Q: What does MACE-MPA-0 (machine-learned potential) give for ScRhSn (Pnma)?
A: The E$_{f}$ is -0.81 eV per atom.

Q: What does DFT-LDA give for MgZnPbTiO6 (R3)?
A: The average electron effective mass is 0.46 m₀.

Task: estimate the HSE06 hybrid DFT result for Mg$_{8}$TiSi$_{3}$O$_{16}$ (Pm).
Answer: photon energy at which the absorption coefficient reaches 10 μm⁻¹ 6.982 eV, reflectivity at 589 nm 6.080 %, n(589 nm) 1.655, k (589 nm) 0.000, n(193 nm) 1.915 and k (193 nm) 0.000

Q: What does r2SCAN meta-GGA give for K2Li2SrP2 (R-3m) (-2% biaxial strain in the (0001) plane)?
A: The volume is 30.0 A^3/atom.